Simulation summary

Crystal & Case & Functional & Mass-weighted displacement ΔQ between the charge states (+2/+1) [amu^½ Å] & Largest displacement of an atom between the charge states (+2/+1) [Å] \\
\hline
monoclinic hafnium(IV) oxide & W-on-Hf substitution (W$_{\mathrm{Hf}}$), net spin 0 μB at charge +2 and 1 μB at charge +1 & r2SCAN meta-GGA & 1.53 & 0.11 \\